Computed values

We ran r2SCAN on GdHS (P-6m2) and found that its maximum local magnetic moment is 6.84 Bohr magnetons, its μ_0M_s is 0.00 T and its energetic preference for ferromagnetism over the lowest-lying alternative ordering is -4 meV per magnetic atom.
When YUB8 (Cmmm) is calculated with PBE, the maximum local magnetic moment is 1.24 Bohr magnetons, the μ_0M_s is 0.00 T, the abs((N_↑ − N_↓)/(N_↑ + N_↓)) at EF is 0.0 % and the energetic preference for ferromagnetism over the lowest-lying alternative ordering is -6 meV per magnetic atom.
When LiNiFeO3 (C2/m) is calculated with r²SCAN+U, the maximum local magnetic moment is 3.96 Bohr magnetons, the μ_0M_s is 0.00 T and the energetic preference for ferromagnetism over the lowest-lying alternative ordering is -128 meV per magnetic atom.
We ran HSE06+D3 on VN2Br2 (Immm) and found that its maximum local magnetic moment is 1.99 Bohr magnetons and its μ_0M_s is 0.00 T.